With PBEsol, we obtain for Gd substituting for Hf in HfO2 (space group P42/nmc) (1 in 8) a substitutional energy of 2.4 eV. Calculations on a Cu_{Si} center (10-fold site) in orthorhombic pentatantalum trisilicide (Ta₅Si₃) (space group No. 69) (1 in every 12 substituted) with MACE-MPA-0 (machine-learned potential) yield a substitutional energy of 1.6 eV. Calculations on a Bi_{Se} center in rhombohedral cobalt(II) selenide (CoSe) (space group No. 160) (1 in every 15 substituted) with r²SCAN yield a substitutional energy of 1.7 eV. Calculations on an Ag_{Ni} center (next to 3 Ge, 3 Ni, 1 Pt and 3 Si) in monoclinic Ge₃Ni₅Pt₃Si₅ (space group No. 8) (1 in every 10 substituted) with HSE06 (remark: doubtful: it includes the strain energy of another functional's geometry) yield a substitutional energy of 2.5 eV. Calculations on Rh substituting for Al in CuAlTe2 (space group I-42d) (1 in 8) with GAM (remark: doubtful) yield a substitutional energy of 0.4 eV. With HSE06, we obtain for a Ru_{Si} center in hexagonal yttrium disilicide (YSi₂) (space group No. 191) (1 in every 16 substituted) a substitutional energy of -2.7 eV. With HSE06, we obtain for Zn substituting for Al in YAlC (space group Cmcm) (1 in 12) a substitutional energy of 0.8 eV. Calculations on a Mo_{Si} center in tetragonal Hf₃Si₂ (space group No. 127) (1 in every 12 substituted) with PBEsol yield a substitutional energy of 3.5 eV. Calculations on a Sc_{Y} center in hexagonal CuSiY (space group No. 194) (1 in every 8 substituted) with HSE06 yield a substitutional energy of 0.4 eV. With PET-OMAD-S (machine-learned potential), we obtain for an In_{Sn} center (next to 2 S and 4 Se) in triclinic Pb₄S₃Se₃Sn₂ (space group No. 1) (1 in every 4 substituted) a substitutional energy of 0.1 eV. With r²SCAN, we obtain for a Ti_{Zr} center in rhombohedral C₃Nb₃Zr (space group No. 160) (1 in every 4 substituted) a substitutional energy of -0.1 eV. Calculations on Zn substituting for In (site 1 of 4) in In4GaP2Sb3 (space group P1) (1 in 16) with HSE06 (remark: doubtful: it includes the strain energy of another functional's geometry) yield a substitutional energy of 0.5 eV. Calculations on a substitutional vanadium impurity at the indium site in β-W-type InNb₃ (1 in every 8 substituted) with r2SCAN+rVV10 yield a substitutional energy of -0.2 eV. With HSE06, we obtain for a P_{S} center (6-fold site) in orthorhombic BaCuS₃Sc (space group No. 63) (1 in every 18 substituted) (remark: doubtful: it includes the strain energy of another functional's geometry) a substitutional energy of 3.1 eV. Calculations on an Ag_{Cu} center in tetragonal AlCuV₂ (space group No. 123) (1 in every 8 substituted) with LDA (remark: doubtful: it includes the strain energy of another functional's geometry) yield a substitutional energy of 0.7 eV. Calculations on a Pb_{Ga} center (site 2 of 4) in monoclinic AlGa₄P₃Sb₂ (space group No. 8) (1 in every 12 substituted) with r²SCAN yield a substitutional energy of 1.9 eV.